DFT results

calcite-type manganese carbonate; r2SCAN+U; formation energy -1.85 eV per atom [measured: formation enthalpy -894.1 kJ/mol (298 K)]
In3Pt12Hf (#123); r2SCAN; formation energy -0.64 eV per atom
Y2Pt6Al (C2/m); r2SCAN; formation energy -1.16 eV per atom
Am2SrBaO6 (#11); r2SCAN; formation energy -3.07 eV per atom
ZnMgBa2 (#123); r2SCAN; formation energy -0.07 eV per atom
Ag5InGa2 (Immm); r2SCAN; formation energy 0.02 eV per atom
Pt5MnP (#123); r2SCAN; formation energy -0.54 eV per atom
RhFe4 (#166); r2SCAN; formation energy -0.12 eV per atom